When InAl₄N₂As₃ (I4̄m2) is calculated with LDA, the minimum optical phonon frequency ω_min at the Γ point (imaginary modes negative) is 42.57 cm⁻¹.